{"compound": "sphene (CaTiSiO5)", "space_group": "C2/c, monoclinic", "system": "free holes", "method": "r2SCAN + SOC", "maximum PF/τ at room temperature [×10¹⁰ W/(m K² s)]": 17, "maximum PF/τ at 600 K [×10¹⁰ W/(m K² s)]": 30, "maximum PF/τ at 900 K [×10¹⁰ W/(m K² s)]": 33}
{"compound": "kravtsovite (PdAg2S)", "system": "free holes", "method": "r2SCAN + SOC", "remark": "The undoped crystal's own electrons and holes change the coefficient by 10 μV/K or more up to 10²¹ per cm³ at 300 K, up to 10²¹ at 600 K and up to 10²¹ at 900 K, and the second set's often at heavier doping and lower temperature too. Those values, of which some even have their sign reversed, hang on the overlap, and on giving electrons and holes the same relaxation time. r2SCAN can close a real gap. HSE06 gives these bands no gap", "maximum PF/τ at 600 K [×10¹⁰ W/(m K² s)]": 0.0026, "maximum PF/τ at 900 K [×10¹⁰ W/(m K² s)]": 0.20}
{"compound": "trigonal HgCdS2", "space_group": "P3m1, trigonal", "system": "free holes", "method": "r2SCAN + SOC", "remark": "The undoped crystal's own electrons and holes change the coefficient by 10 μV/K or more up to 10¹⁸ per cm³ at 600 K and up to 10¹⁹ at 900 K, and the second set's often at heavier doping and lower temperature too. Those values, of which some even have their sign reversed, hang on the gap, and on giving electrons and holes the same relaxation time. r2SCAN usually makes a gap too narrow. HSE06 gives these bands a gap of 1.17 eV", "(PF/τ)_max (300 K, abs(S) ≥ 100 μV/K) [×10¹⁰ W/(m K² s)]": 7.4}
{"compound": "CuPt-ordered GaAlAs2", "space_group": "R3m, rhombohedral", "system": "electron carriers", "method": "HSE06 + SOC", "(PF/τ)_max (300 K, abs(S) ≥ 100 μV/K) [×10¹⁰ W/(m K² s)]": 1.3, "(PF/τ)_max (600 K, abs(S) ≥ 100 μV/K) [×10¹⁰ W/(m K² s)]": 44}
{"compound": "Sr4Nb2O9", "space_group": "P63/m", "system": "holes", "method": "HSE06 + SOC", "maximum PF/τ at room temperature [×10¹⁰ W/(m K² s)]": 14, "maximum PF/τ at 600 K [×10¹⁰ W/(m K² s)]": 14, "maximum PF/τ at 900 K [×10¹⁰ W/(m K² s)]": 14}
{"compound": "K2Mg(NH2)4", "space_group": "P21/c", "system": "holes", "method": "r2SCAN + SOC", "remark": "The holes are so heavy that they may hop rather than move in bands, which the calculation assumes", "maximum PF/τ at room temperature [×10¹⁰ W/(m K² s)]": 8.5, "maximum PF/τ at 600 K [×10¹⁰ W/(m K² s)]": 7.1, "maximum PF/τ at 900 K [×10¹⁰ W/(m K² s)]": 5.8}
{"compound": "Ba2Zr7O16", "space_group": "R-3", "system": "electrons", "method": "r2SCAN + SOC", "maximum PF/τ at room temperature [×10¹⁰ W/(m K² s)]": 9.9, "maximum PF/τ at 600 K [×10¹⁰ W/(m K² s)]": 12, "maximum PF/τ at 900 K [×10¹⁰ W/(m K² s)]": 14}
{"compound": "rhombohedral CdInSbSe", "space_group": "R3m, rhombohedral", "system": "electron carriers", "method": "HSE06 + SOC", "maximum PF/τ at room temperature [×10¹⁰ W/(m K² s)]": 0.85, "maximum PF/τ at 600 K [×10¹⁰ W/(m K² s)]": 2.6, "maximum PF/τ at 900 K [×10¹⁰ W/(m K² s)]": 5.3}
{"compound": "MgTa2S4", "space_group": "Imm2", "system": "electrons", "method": "HSE06 + SOC", "maximum PF/τ at room temperature [×10¹⁰ W/(m K² s)]": 17, "maximum PF/τ at 600 K [×10¹⁰ W/(m K² s)]": 46, "maximum PF/τ at 900 K [×10¹⁰ W/(m K² s)]": 71}
{"compound": "monoclinic Zn3TeSe2", "space_group": "Cc, monoclinic", "system": "free holes", "method": "HSE06 + SOC", "maximum PF/τ at room temperature [×10¹⁰ W/(m K² s)]": 6.2, "maximum PF/τ at 600 K [×10¹⁰ W/(m K² s)]": 19, "maximum PF/τ at 900 K [×10¹⁰ W/(m K² s)]": 35}
{"compound": "Sr3(BO3)2", "space_group": "R-3c", "system": "electrons", "method": "r2SCAN + SOC", "maximum PF/τ at room temperature [×10¹⁰ W/(m K² s)]": 3.0, "maximum PF/τ at 600 K [×10¹⁰ W/(m K² s)]": 8.1, "maximum PF/τ at 900 K [×10¹⁰ W/(m K² s)]": 15}
{"compound": "hexagonal BaCuAs", "space_group": "P6_3/mmc, hexagonal", "system": "electron carriers", "method": "HSE06 + SOC", "maximum PF/τ at room temperature [×10¹⁰ W/(m K² s)]": 7.8, "maximum PF/τ at 600 K [×10¹⁰ W/(m K² s)]": 20, "maximum PF/τ at 900 K [×10¹⁰ W/(m K² s)]": 44}